DFT results

- inverse perovskite Ba3PbO (Pm-3m): r²SCAN+rVV10 free-carrier plasma frequency 0.49 eV, root-mean-square Fermi velocity 3.92 ×10⁵ m/s, ρλ 865 ×10⁻¹⁶ Ω m²
- Y3Mg3Pt2Al (P-62m, No. 189): r2SCAN meta-GGA free-carrier plasma frequency 3.80 eV, root-mean-square Fermi velocity 4.10 ×10⁵ m/s, ρλ 15.7 ×10⁻¹⁶ Ω m², minimum plasma energy ħω_p 2.57 eV, ωp,max 5.49 eV, resistivity scaling figure of merit ρλ for the best axis 8.06 ×10⁻¹⁶ Ω m²